When GaBiF8 in C2/m is calculated with r2SCAN+rVV10, the density is 4.76 g/cm³, the decomposition energy ΔE_d (compound minus competing phases) is 27 meV/atom and the cohesive energy (E_coh) is 3.61 eV per atom. When ZrLu2CaSeS5 in Cm is calculated with an optimally tuned hybrid with spin-orbit coupling, the calculated energy gap is 2.69 eV. We ran DFT-HSE06 on PdRb2H4 in P42/mnm and found that its calculated energy gap is 4.33 eV. When the (110) cubic VSrO3 surface in Pm-3m is calculated with DFT-r2SCAN, the E_surf is 1.32 J/m². When the (111) SnTm2S4 surface in Fd-3m is calculated with DFT-r2SCAN, the r2SCAN molecular adsorption energy of H2 is -0.23 eV. We ran r2SCAN+rVV10 on Ru2ZnSn in Fm-3m and found that its ΔH_f is -0.08 eV per atom. We ran DFT-r2SCAN on silver selenide in Cmcm and found that its density is 8.48 g/cm³, its decomposition energy ΔE_d (compound minus competing phases) is 51 meV/atom, its cohesive energy (E_coh) is 2.84 eV per atom and its Fermi-level density of states is 0.10 per eV per atom. As measured, Ag2Se (P212121) has a density of 8 g/cm³ and a cohesive energy of 2.91 eV per atom (heats of formation). We ran DFT-r2SCAN on the (110) monoclinic lanthanum vanadate surface and found that its ionization potential (IP) is 7.35 eV. We ran DFT-r2SCAN on Sc3Bi2Ca3S4 in P-3m1 and found that its volume is 23.4 Å^3/atom. When the (001) Ta2Se surface in P4/nmm is calculated with r2SCAN+rVV10, the E_surf is 0.28 J/m². When Fe4BSb2 in I4/mcm is calculated with DFT-r2SCAN (remark: the magnetic order is undecided), the maximum local magnetic moment is 2.50 Bohr magnetons, the volume magnetization μ_0M is 1.12 T, the abs(P(E_F)) is 53 % and the energy gain of the FM state over the most stable alternative spin configuration is 0.0 meV per magnetic atom. When the (001) MgLiCs2AsSe surface in C2/m is calculated with r2SCAN+rVV10, the semi-local DFT ionization potential (IP) is 1.63 eV and the EA (semi-local DFT) is -0.17 eV. We ran DD-RSH-CAM with spin-orbit coupling on ScSbS3 in P21/m and found that its calculated energy by which the lowest direct gap exceeds the band gap with the DD-RSH-CAM functional is 0.42 eV. We ran DFT-r2SCAN on W3Si5B in Cmcm and found that its K_0 is 248 GPa. We ran r2SCAN+rVV10 on the (011) Er2TeSe2 surface in Immm (remark: 4f levels left out) and found that its ionization potential (IP) is 5.81 eV. When the (010) SnTi8O surface in C2221 is calculated with DFT-r2SCAN, the E_surf is 1.64 J/m². When Mo6Mg3Rb2O16 in P-3m1 is calculated with DFT-r2SCAN, the K_0 is 114 GPa. When Ga2PtNa in R-3m is calculated with r2SCAN+rVV10, the K_0 is 48 GPa. We ran r2SCAN+rVV10 on TbCsTeI2 in Pnma and found that its density is 5.39 g/cm³ and its decomposition energy ΔE_d (compound minus competing phases) is 10 meV/atom. When BiSO3F in P21/m is calculated with r2SCAN+rVV10, averaged at 300 K, the mean hole effective mass m_h* is 2.70 mₑ. We ran DFT-r2SCAN on YZrGa4 in I-4m2 and found that its rigidity modulus is 56 GPa and its Young's modulus is 138 GPa. When TaTi3C3N in Pm-3m is calculated with DFT-r2SCAN, the volume is 10.2 Å^3/atom. When Ni4GdBaSi4 in P4/mmm is calculated with DFT-r2SCAN, the density is 6.24 g/cm³, the decomposition energy ΔE_d (compound minus competing phases) is 59 meV/atom, the cohesive energy (E_coh) is 4.99 eV per atom and the Fermi-level density of states is 0.56 per eV per atom. We ran r2SCAN+rVV10 on hafnium germanate in I41/a and found that its electron band mass is 0.89 mₑ.